Calculated properties

Nb2P5 in Pnma was studied in GGA-PBE, where its mean density of states in a window of roughly ±0.4 eV centred on E_F equals 0.361 states/eV per atom.